Task: estimate the PBEsol result for ordered Hf0.5Zr0.5N (P-6m2).
Answer: atomic volume 12 Å³/atom

Task: estimate the PBEsol result for a Sb-for-Ge substitution (SbGe) in ordered Ge0.5Si0.5O2 (I4_1md) (substitution level 1/6).
Answer: calculated widest DOS gap near the Fermi level EF 2.086 eV and calculated gap between the highest occupied and lowest unoccupied levels 0.000 eV

Task: estimate the LDA result for a neutral In-on-As antisite (next to 1 Al and 3 In) in In3AlP2As2 (R3m) (32-atom cell).
Answer: calculated gap between the highest occupied and lowest unoccupied levels 0.000 eV

Q: What does PW91 give for As4 Ni1 Pt1 (P2_1/c)?
A: The near-Fermi-level density of states (DOS, window half-width ≈ 0.4 eV) is 0.233 states/eV per atom and the ΔH_mix relative to PtAs2 (Pa-3) and NiAs2 (Pa-3) is 14.41 meV atom⁻¹.

Task: estimate the PBEsol result for Ag1 As1 Cd1 S3 (Cc).
Answer: formation energy per atom -0.3 eV per atom

Task: estimate the PBE+D3(BJ) result for Cl2 Nb1 S2 (C2/m).
Answer: formation energy per atom -1.2 eV per atom

Q: What does revPBE+D3(BJ) give for an Au-for-Hg substitution (AuHg) in a sheet of Hg1 O4 S1 (substitution level 1/4)?
A: The net magnetic moment of the simulation cell (spin only) is 1 μ_B and the highest spin moment of any atom is 0.451 μ_B.

Task: estimate the PBE result for a neutral In-on-As antisite defect (InAs) (next to 1 Al and 3 In) in Al1 As3 Ga1 In1 (P3m1) (relative to the pure elements, supercell of 24 atoms) (remark: doubtful).
Answer: energy of formation 2.0 eV